gaseous methyltrioxorhenium (ReO3Me), O atom (bonded to Re; one of 3 alike), isolated molecule by r2SCAN+rVV10 => d_O-Re 1.70 Å